First-principles data

- baddeleyite-type hafnium oxide, H interstitial, charge +1: DFT-PBEsol distance from H to Hf (the nearest Hf) 2.33 Å, stretching force constant between H and Hf (the nearest Hf) 2.7 eV/Å², distance from H to O (the 4th nearest O) 2.44 Å, stretching force constant between H and O (the 4th nearest O) -0.6 eV/Å²